Q: What does r²SCAN give for a neutral missing zinc atom in ordered Mg₀.₆Zn₀.₄O (I4/mmm) (50-atom cell, from the pure elements)?
A: The formation enthalpy is 4.80 eV.

Q: What does HSE06@PBE give for the (110) surface of AlN (F-43m) (6.2 Å film)?
A: The EA is 2.92 eV.
Measurements on AlN (wurtzite, P63mc) find an electron affinity of 1.9 eV (298 K).